According to MACE-MPA-0 (machine-learned potential), O6Pb2SnTi [P4mm] has an atomic volume of 13.6 Å³ per atom. According to PET-OMAD-S+D3(BJ) (machine-learned potential), ordered In0.75Ga0.25Se0.75S0.25 [P3m1] (+1% equibiaxial strain in (0001)) has a strain-induced change in total energy of 1.435 meV per atom and a mean in-plane stress σ_∥ (positive = tensile) of 0.885 GPa. At the GGA-PBEsol level, ordered MgS0.25Se0.25Te0.5 [Cm] shows an average electron effective mass of 0.21 m_e. At the HSE06@PBE level, HfGeSi2O8 [I-4m2] (+2% biaxial strain in the (110) plane, other dimensions held) shows a calculated electronic band gap of 2.73 eV. At the r²SCAN level, Ni2GeSi [P21/m] shows a density of states N(E) averaged over approximately E_F ± 0.2 eV of 0.274 states/eV per atom. According to vdW-DF-C09, HNaO6V2 [R3] has an atomic volume of 10.6 Å³ per atom. At the PET-OMAD-S (machine-learned potential) level, MoN6W5 [P3m1] shows a bulk modulus of 293 GPa. At the EAM (force field) level, FeNi2Pt [R-3m] (uniaxially strained by -0.5% along [0001]) shows an atomic volume of 11.9 Å³ per atom.